crystal  system  theory  remark  result
surface reaction MoF₆(ads) + Si(ads) → MoF₅(ads) + SiF(ads) on Mo(110) bearing 10.7 preadsorbed Si per nm²  periodic surface cell of 1.12 square nanometres  harmonic transition-state theory on rev-vdW-DF2  this method missed its lab check on clean surfaces' barriers; the surface itself rearranges; an adsorbed state may be short-lived; only an estimate, as no saddle converged; may be too fast, as any rise to the separated fragments isn't counted; further bonds break past the saddle  log10 of the forward rate constant in s⁻¹ (200 °C, per site at unit coverages) 6.7; log10 of the forward rate constant in s⁻¹ (300 °C, per site at unit coverages) 7.7; log10 of the forward rate constant in s⁻¹ (400 °C, per site at unit coverages) 8.5
the reaction RhCp(CO)2* + O* → Rh(cyclo[CCHCHCHCH])(CO)2* + OH* on Rh(111) precovered with 10.2 O per nm²  1.57 nm² cell  harmonic transition-state theory on rev-vdW-DF2  this method missed its lab check on clean surfaces' barriers; may be too fast, as any rise to the separated fragments isn't counted  log10 of the forward rate constant in s⁻¹ (200 °C, per site at unit coverages) -6.3; log10 of the forward rate constant in s⁻¹ (300 °C, per site at unit coverages) -2.9; log10 of the forward rate constant in s⁻¹ (400 °C, per site at unit coverages) -0.5
CH₃CH₂CH₂* → CH₃CHCH₂* + H* on Ru/Si-terminated RuSi(110) with the CsCl structure  -  harmonic transition-state theory on RPBE//rev-vdW-DF2  -  log10 of the forward rate constant in s⁻¹ (200 °C) 5.3; log10 of the forward rate constant in s⁻¹ (300 °C) 6.7; log10 of the forward rate constant in s⁻¹ (400 °C) 7.7; log10 of the backward rate constant in s⁻¹ (300 °C, per site at unit coverages) 6.1
C₂H₆(a) → 2 CH₃(a) over Ru(101̄1)  -  harmonic transition-state theory on RPBE//rev-vdW-DF2  only an estimate, as no saddle converged; the reactant is unbound in this method, so this means little  log10 of the forward rate constant in s⁻¹ (200 °C) -7.2; log10 of the forward rate constant in s⁻¹ (300 °C) -3.6; log10 of the forward rate constant in s⁻¹ (400 °C) -1.2
reaction H2* + F* → HF* + H* on Al-terminated γ-TiAl(110)  -  harmonic transition-state theory on r2SCAN+rVV10//rev-vdW-DF2  the same calculation in rev-vdW-DF2 missed its lab check on barriers; only an estimate, as no saddle converged; the slab's lower magnetic state isn't used  log10 of the forward rate constant in s⁻¹ (200 °C, per site at unit coverages) -1.5; log10 of the forward rate constant in s⁻¹ (300 °C, per site at unit coverages) 0.7; log10 of the forward rate constant in s⁻¹ (400 °C, per site at unit coverages) 2.3; log10 of the backward rate constant in s⁻¹ (300 °C, per site at unit coverages) 8.2
dissociation of adsorbed CH₂CH(CH₂)O into adsorbed CH₂CH(CH)O and H on Ir(111)  -  harmonic transition-state theory on RPBE//rev-vdW-DF2  -  log10 of the forward rate constant in s⁻¹ (200 °C) 4.7; log10 of the forward rate constant in s⁻¹ (300 °C) 6.1; log10 of the forward rate constant in s⁻¹ (400 °C) 7.2; log10 of the backward rate constant in s⁻¹ (300 °C, per site at unit coverages) 9.0
reaction MoCl4* + SiCl3* → MoCl3* + SiCl4* on Si-terminated hexagonal MoSi2(10-11)  -  harmonic transition-state theory on r2SCAN+rVV10//rev-vdW-DF2  the same calculation in rev-vdW-DF2 missed its lab check on barriers; the surface itself rearranges; only an estimate, as no saddle converged; further bonds break past the saddle  log10 of the forward rate constant in s⁻¹ (200 °C, per site at unit coverages) 7.6; log10 of the forward rate constant in s⁻¹ (300 °C, per site at unit coverages) 8.4; log10 of the forward rate constant in s⁻¹ (400 °C, per site at unit coverages) 9.0; log10 of the backward rate constant in s⁻¹ (300 °C, per site at unit coverages) 6.5
the reaction Mo(HBr)(NH2)Br2* → Mo(NH2)Br2* + HBr* on Mo/N-terminated β-Mo2N(001)  -  harmonic transition-state theory on RPBE//rev-vdW-DF2  -  log10 of the forward rate constant in s⁻¹ (200 °C) 8.7; log10 of the forward rate constant in s⁻¹ (300 °C) 9.5; log10 of the forward rate constant in s⁻¹ (400 °C) 10.1; log10 of the backward rate constant in s⁻¹ (300 °C, per site at unit coverages) 9.7
HCHO(ads) → HCO(ads) + H(ads) on Si-terminated PtSi(011) (axes b < a < c)  -  harmonic transition-state theory on optB88-vdW//rev-vdW-DF2  the same calculation in rev-vdW-DF2 missed its lab check on barriers  log10 of the forward rate constant in s⁻¹ (200 °C) -1.7; log10 of the forward rate constant in s⁻¹ (300 °C) 0.8; log10 of the forward rate constant in s⁻¹ (400 °C) 2.7; log10 of the backward rate constant in s⁻¹ (300 °C, per site at unit coverages) 4.9; log10 of the reaction probability per collision from the gas (300 °C) -0.1
SiCl₃I* ⟶ SiCl₂I* + Cl* at the Si-terminated (011) facet of RhSi (MnP structure type, lattice constants b < a < c)  -  harmonic transition-state theory on r2SCAN+rVV10//rev-vdW-DF2  the same calculation in rev-vdW-DF2 missed its lab check on barriers; further bonds break past the saddle  log10 of the forward rate constant in s⁻¹ (200 °C) 8.1; log10 of the forward rate constant in s⁻¹ (300 °C) 8.9; log10 of the forward rate constant in s⁻¹ (400 °C) 9.5; log10 of the backward rate constant in s⁻¹ (300 °C, per site at unit coverages) -4.8; log10 of the reaction probability per collision from the gas (300 °C) -1.9
bond-scission step acac(ad) → CH₃C(O)CHC(CH₂)O(ad) + H(ad) on the Cu(111) facet  acac: acetylacetonate  harmonic transition-state theory on rev-vdW-DF2  this method missed its lab check on barriers  log10 of the forward rate constant in s⁻¹ (200 °C) 1.3; log10 of the forward rate constant in s⁻¹ (300 °C) 3.1; log10 of the forward rate constant in s⁻¹ (400 °C) 4.4; log10 of the backward rate constant in s⁻¹ (300 °C, per site at unit coverages) 7.3
the reaction CH3NH2* → CH3* + NH2* on Si-terminated ZrSi2(021) (axes c < a < b)  -  harmonic transition-state theory on RPBE//rev-vdW-DF2  -  log10 of the forward rate constant in s⁻¹ (200 °C) 0.6; log10 of the forward rate constant in s⁻¹ (300 °C) 3.0; log10 of the forward rate constant in s⁻¹ (400 °C) 4.8; log10 of the backward rate constant in s⁻¹ (300 °C, per site at unit coverages) -11.8; log10 of the reaction probability per collision from the gas (300 °C) -10.5
H atom transfer from adsorbed CNH₂ to the Si-terminated NiSi₂(111) surface, leaving CNH*  -  harmonic transition-state theory on optB88-vdW//rev-vdW-DF2  the same calculation in rev-vdW-DF2 missed its lab check on barriers  log10 of the forward rate constant in s⁻¹ (200 °C) 5.0; log10 of the forward rate constant in s⁻¹ (300 °C) 6.4; log10 of the forward rate constant in s⁻¹ (400 °C) 7.3; log10 of the backward rate constant in s⁻¹ (300 °C, per site at unit coverages) 4.0
the reaction AlClF* → AlF* + Cl* on Al-terminated Al3Ta(110)  -  harmonic transition-state theory on RPBE//rev-vdW-DF2  -  log10 of the forward rate constant in s⁻¹ (200 °C) 3.8; log10 of the forward rate constant in s⁻¹ (300 °C) 5.3; log10 of the forward rate constant in s⁻¹ (400 °C) 6.3; log10 of the backward rate constant in s⁻¹ (300 °C, per site at unit coverages) 8.2
surface reaction O₂_ads → 2 O_ads at the Al/Rh-terminated (110) surface of RhAl  -  harmonic transition-state theory on rev-vdW-DF2  this method missed its lab check on barriers; it probably has a faster way to split  log10 of the forward rate constant in s⁻¹ (200 °C) 12.9; log10 of the forward rate constant in s⁻¹ (300 °C) 12.9; log10 of the forward rate constant in s⁻¹ (400 °C) 12.9; log10 of the backward rate constant in s⁻¹ (300 °C, per site at unit coverages) -25.9; log10 of the reaction probability per collision from the gas (300 °C) 0.0
elementary step CHCCH* → CHC* + CH* on TiN(100) with mixed N/Ti termination  -  harmonic transition-state theory on RPBE//rev-vdW-DF2  -  log10 of the forward rate constant in s⁻¹ (200 °C) -9.2; log10 of the forward rate constant in s⁻¹ (300 °C) -5.3; log10 of the forward rate constant in s⁻¹ (400 °C) -2.5; log10 of the backward rate constant in s⁻¹ (300 °C, per site at unit coverages) 4.5